Simulation summary

crystal	symmetry	functional	result
delta′-NbN	-	derived from the RPA on formation and cohesion (on PBEsol's orbitals)	ΔEf per N atom (RPA) -2.38 eV
tetragonal BiPb2TlO4	P4/nmm, #129	r2SCAN+rVV10	total magnetic moment per atom 0.0 μB per atom